Simulation summary

Compound; Symmetry; Case; Functional; Result
hexagonal Y3NiIn3Sn2(10-10) surface; P-62m; film thickness 19.5 Å; mBEEF; electronic density of states near the Fermi level (within about 0.2 eV) 0.490 states/eV per atom
hexagonal YPtSn; P-62m; -; SOGGA; electronic density of states near the Fermi level (within about 0.2 eV) 0.327 states/eV per atom
HfPdAs; P-62m; (10-10) surface, 5.7 Å film; rev-vdW-DF2; electronic density of states near the Fermi level (within about 0.2 eV) 0.799 states/eV per atom
MnFe2Ni3; Amm2; (010) surface, 3.4 Å film; LDA; "electronic density of states near the Fermi level (within about 0.2 eV) 1.146 states/eV per atom; electron spin polarization in an energy window around EF -64.02 %; maximum atom-resolved spin moment 3.985 μ_B"